DFT (PBEsol) run on Cu2HgSnSeTe3 [Cm] finished: density of states within about 0.2 eV of the Fermi level = 0.090 states/eV per atom, shear modulus (Hill average) = 19.59 GPa, Young's modulus (Hill average) = 52.41 GPa, Poisson's ratio (Hill average) = 0.338, longitudinal speed of sound in a polycrystal = 3.451 km/s, transverse speed of sound in a polycrystal = 1.708 km/s
DFT (r2SCAN) run on LiAu5Al [P4/mmm] finished: density of states within about 0.2 eV of the Fermi level = 0.279 states/eV per atom
r2SCAN+rVV10 run on TaAgAl intermetallic [Imma] finished: density of states within about 0.2 eV of the Fermi level = 0.466 states/eV per atom
rVV10+SOC run on L10 AuCu, uniaxial [110] strain of +2%, laterally clamped finished: density of states within about 0.2 eV of the Fermi level = 0.331 states/eV per atom, mean Fermi velocity = 8.934 10⁵ m/s, energy relative to the unstrained cell = 3.197 meV/atom, uniaxial stress, positive in tension = 3.278 GPa